Computed values

## Y2PdNiAl4 in Amm2, using the Y2PdAuAl4 cell parameters
DFT (r2SCAN) results
density of states within about 0.2 eV of the Fermi level: 0.469 states/eV per atom

## PtLiZn in I4mm
HISS results
density of states within about 0.2 eV of the Fermi level: 0.182 states/eV per atom
mean Fermi velocity: 10.37 10⁵ m/s

## VGa in Cmcm, -1.5% biaxial strain in the (001) plane
r2SCAN+SOC results
density of states within about 0.2 eV of the Fermi level: 0.442 states/eV per atom
mean Fermi velocity: 3.052 10⁵ m/s
energy relative to the unstrained cell: 4.604 meV/atom
mean in-plane stress, positive in tension: -3.726 GPa

## Zr3Sn in P6_3/mmc
DFT-PBEsol results
density of states within about 0.2 eV of the Fermi level: 0.836 states/eV per atom